Compound & System & Functional & Remark & Change in adsorption energy relative to the clean surface (positive = weaker binding) [eV] \\
\hline
Ru(dmbd)(CO)3 adsorbed on Ru(10-15) precovered with 1.2 dmbd per nm² & 1.69 nm² cell, dmbd: 2,3-dimethylbutadiene & RPBE//rev-vdW-DF2 & the same calculation in rev-vdW-DF2 missed its lab check on clean surfaces; an adsorbed state may be short-lived; it may split as it lands & 0.99 \\